Computed values

formula & system & method & remark & ¹⁷O isotropic hfcc [MHz] & smallest-magnitude principal value of the ¹⁷O hyperfine tensor [MHz] & ¹⁷O HFC tensor principal value of intermediate magnitude [MHz] & largest-magnitude ¹⁷O A-tensor principal component [MHz] \\
\hline
amorphous In-Ga-Zn oxide (In:Ga:Zn = 1:2:1) & O atom (neighbours Zn at 1.86 Å (which has 3 O), Ga at 1.94 Å (6 O), Zn at 1.97 Å (4 O); 2.3 Å from the defect) at interstitial H (charge 0; as H on metal; nearest metals Zn at 1.7 Å, Zn at 2.6 Å, Ga at 2.9 Å, Ga at 3.2 Å and Zn at 3.3 Å) & LAK on r2SCAN geometries & a learned potential made the glass; the structure isn't a minimum in HSE06; this form is never the stable one in HSE06 & -69.0 & -27.0 & -27.0 & -152 \\
non-crystalline In-Ga oxide of metal composition In:Ga = 1:5 & O atom (neighbours Ga at 1.87 Å (which has 3 O), Ga at 1.92 Å (4 O), In at 2.19 Å (5 O); 2.37 Å from the defect) at an O vacancy (charge +1; the missing O was bonded to 1 In and 3 Ga; nearest metals Ga at 1.9 Å, Ga at 2.2 Å, Ga at 2.3 Å, In at 2.5 Å and Ga at 3.4 Å) & HSE06 on r2SCAN geometries & not checked against measurements; a learned potential made the glass; this form is never the stable one in HSE06 & -83.0 & -74.0 & -74.0 & -102 \\
amorphous Ga-Zn oxide (Ga:Zn = 1:1) & O atom (neighbours Ga at 1.83 Å (which has 3 O), Ga at 1.85 Å (4 O), Zn at 2.04 Å (4 O); 3.05 Å from the defect) at an O vacancy holding one H (charge 0; as H on metal; the missing O was bonded to 2 Ga and 1 Zn; nearest metals Ga at 1.8 Å, Ga at 2.0 Å, Zn at 2.4 Å, Ga at 3.6 Å and Ga at 3.7 Å) & HSE06 on r2SCAN geometries & not checked against measurements; a learned potential made the glass; this form is never the stable one in HSE06 & -36.9 & -27.3 & -27.7 & -55.8 \\
non-crystalline In-Ga oxide of metal composition In:Ga = 3:1 & O atom (neighbours In at 2.12 Å (which has 5 O), In at 2.21 Å (5 O), In at 2.34 Å (5 O), In at 2.36 Å (6 O); 3.26 Å from the defect) at an O vacancy (charge +1; the missing O was bonded to 1 In and 2 Ga; nearest metals Ga at 1.7 Å, In at 2.1 Å, Ga at 2.4 Å, Ga at 2.7 Å and Ga at 3.5 Å) & DFT (r2SCAN) & not checked against measurements; a learned potential made the glass; this form is never the stable one in HSE06 & -43.9 & -34.4 & -34.7 & -62.7 \\
InGaZnO4 with an amorphous structure & O atom (neighbours Ga at 1.87 Å (which has 4 O), Zn at 2.00 Å (2 O), Zn at 2.09 Å (4 O), In at 2.23 Å (6 O); 2.92 Å from the defect) at an O vacancy (charge +1; the missing O was bonded to 1 Ga and 2 Zn; nearest metals Zn at 1.8 Å, Zn at 2.6 Å, Ga at 3.5 Å, Zn at 3.6 Å and Zn at 3.6 Å) & HSE06 on r2SCAN geometries & not checked against measurements; a learned potential made the glass; it may ionize in a larger cell; this form is never the stable one in HSE06 & -78.9 & -70.4 & -71.0 & -95.2 \\
Ga2O3 with an amorphous structure & O atom (neighbours Ga at 1.87 Å (which has 4 O), Ga at 1.87 Å (4 O), Ga at 1.88 Å (3 O); 2.98 Å from the defect) at an O vacancy (charge +1; the missing O was bonded to 3 Ga; nearest metals Ga at 1.9 Å, Ga at 2.2 Å, Ga at 2.3 Å, Ga at 3.3 Å and Ga at 3.4 Å) & DFT (r2SCAN) & not checked against measurements; a learned potential made the glass; this form is never the stable one in HSE06 & -78.0 & -66.0 & -66.0 & -101 \\
amorphous In-Ga-Zn oxide (In:Ga:Zn = 2:1:1) & O atom (neighbours Ga at 1.90 Å (which has 4 O), In at 2.11 Å (4 O), In at 2.17 Å (5 O); 2.44 Å from the defect) at an O vacancy (charge +1; the missing O was bonded to 3 In and 1 Zn; nearest metals In at 2.1 Å, Zn at 2.2 Å, In at 2.3 Å, In at 2.5 Å and Ga at 3.3 Å) & HSE06 on r2SCAN geometries & not checked against measurements; a learned potential made the glass; it may ionize in a larger cell; this form is never the stable one in HSE06 & -108 & -102 & -103 & -118 \\
amorphous Ga-Zn oxide (Ga:Zn = 1:5) & O atom (neighbours Zn at 1.93 Å (which has 3 O), Zn at 1.95 Å (4 O), Zn at 2.00 Å (4 O), Zn at 2.14 Å (5 O); 3.65 Å from the defect) at an O vacancy (charge +1; the missing O was bonded to 5 Zn; nearest metals Zn at 2.2 Å, Zn at 2.2 Å, Zn at 2.3 Å, Zn at 2.4 Å and Zn at 2.7 Å) & LAK on r2SCAN geometries & not checked against measurements; a learned potential made the glass; it may ionize in a larger cell; this form is never the stable one in HSE06 & -39.3 & -31.2 & -31.4 & -55.2 \\
non-crystalline Ga-Zn oxide of metal composition Ga:Zn = 5:1 & O atom (neighbours Ga at 1.90 Å (which has 4 O), Ga at 1.90 Å (3 O), Ga at 2.01 Å (5 O); 2.61 Å from the defect) at an O vacancy (charge +1; the missing O was bonded to 1 Ga and 2 Zn; nearest metals Ga at 1.9 Å, Zn at 2.3 Å, Zn at 2.5 Å, Ga at 3.3 Å and Ga at 3.5 Å) & LAK on r2SCAN geometries & not checked against measurements; a learned potential made the glass; this form is never the stable one in HSE06 & -73.6 & -61.5 & -61.8 & -97.6 \\
amorphous In-Zn oxide (In:Zn = 1:3) & O atom (neighbours Zn at 1.94 Å (which has 4 O), Zn at 1.96 Å (3 O), In at 2.20 Å (5 O), Zn at 2.21 Å (5 O); 2.81 Å from the defect) at an O vacancy (charge +1; the missing O was bonded to 1 In and 3 Zn; nearest metals Zn at 1.9 Å, Zn at 2.0 Å, Zn at 2.1 Å, In at 2.2 Å and Zn at 3.1 Å) & HSE06 on r2SCAN geometries & not checked against measurements; a learned potential made the glass; it may ionize in a larger cell; this form is never the stable one in HSE06 & -48.3 & -38.1 & -38.4 & -68.2 \\
amorphous In-Ga-Zn oxide (In:Ga:Zn = 1:1:4) & O atom (neighbours Zn at 1.93 Å (which has 4 O), Zn at 1.95 Å (4 O), Zn at 1.95 Å (4 O), Zn at 2.31 Å (5 O); 2.36 Å from the defect) with the most spin in its sphere at interstitial H (charge 0; as H on metal; nearest metals Zn at 1.8 Å, Zn at 2.0 Å, In at 2.4 Å, Zn at 2.6 Å and In at 3.0 Å) & DFT (r2SCAN) & a learned potential made the glass; the structure isn't a minimum in HSE06; this form is never the stable one in HSE06 & -36.0 & 1.0 & 1.0 & -109 \\
amorphous In-Ga-Zn oxide (In:Ga:Zn = 4:2:3) & O atom (neighbours Ga at 1.80 Å (which has 4 O), Ga at 1.84 Å (3 O), In at 2.21 Å (6 O); 2.9 Å from the defect) at an O vacancy (charge +1; the missing O was bonded to 1 In, 1 Ga and 2 Zn; nearest metals Ga at 1.9 Å, Zn at 2.2 Å, Zn at 2.2 Å, In at 2.9 Å and Ga at 3.2 Å) & LAK on r2SCAN geometries & not checked against measurements; a learned potential made the glass; this form is never the stable one in HSE06 & -31.9 & -23.3 & -23.5 & -48.9 \\